A surface Ir atom (bonded to 9 Ir, and to S of the adsorbate; 1.0 Å below the adsorbate-free surface's top heavy atom) beside intact adsorbed SOCl2 on Ir(111), with a quarter layer of O in fcc hollows (2×2) (coverage 0.98 per nm²) was studied in r2SCAN on r2SCAN+rVV10 geometries (remark: at best metastable, as a reacted form is lower), where its initial-state Bader charge of Ir (no core hole) equals -0.03 e and its Bader charge of Ir with the core hole (hole charge included) equals -0.18 e.
Ir diffusion via vacancies in cubic Au (space group #225) (on the Au sublattice, in a pair with one Au vacancy) was studied in r²SCAN, where its Bader charge on Ir at the saddle point equals 0.04 e, its transition-state iridium magnetic moment equals 0 Bohr magnetons, its defect relaxation volume in the saddle-point configuration equals -5.7 Å3 and its minimum Ir-Au distance at the transition state equals 2.67 Å.
Ir migration by the interstitial mechanism in TaN (space group P-62m) was studied in r²SCAN, where its QTAIM charge of Ir in the ground-state configuration equals -1.52 e, its magnetic moment of Ir in the lowest-energy state equals 0 Bohr magnetons, its ΔV_rel (ground state) equals 23.1 Å3, its shortest Ir–Ta interatomic distance in the most stable configuration equals 2.25 Å and its shortest Ir–N interatomic distance in the most stable configuration equals 2.29 Å.
amorphous TiSi₂O₆ with one added Ir atom (charge state +1, averaged over the lowest-energy site in each cell) was studied in r²SCAN (remark: a learned potential made the glass), where its Bader charge of Ir equals 0.68 e and its net spin moment equals 0.0 Bohr magnetons.